DFT results

r2SCAN run on orthorhombic Pd3In (Immm, #71) finished: D(E) averaged from about 0.4 eV below to about 0.4 eV above EF = 0.473 states/eV per atom